crystal & space group & case & theory & computed smallest valence-to-conduction band gap at the same k-point [eV] \\
\hline
Cu$_2$InAlO$_4$ & C2/m & (001) plane strained biaxially by +0.5% & AM05 & 1.170 \\